Computed values

KLi3U2Se6 [C2/m] by r2SCAN+rVV10 -> NN Li–Se separation 2.63 Å, NN U–Se separation 2.70 Å, NN K–Se separation 3.19 Å